With PET-OMat-S (machine-learned potential), we obtain for K<sub>3</sub>NaAg<sub>2</sub>SbBi (Pm) (Pm site ordering, fraction of unlike pairs = 52%) (remark: doubtful: a label or description may not fit the structure that was computed) an energy relative to the Pm ordering with 48% unlike pairs of 2.346 meV/atom.